{"formula": "Pt10PbGeP2", "sg": "I4/mmm", "xc": "PBEsol", "remark": "doubtful: the cell and its end members may not have kept one structure", "alloy formation enthalpy from the P4/mmm parent compounds Pt5PbP and Pt5GeP [meV atom⁻¹]": 11.65}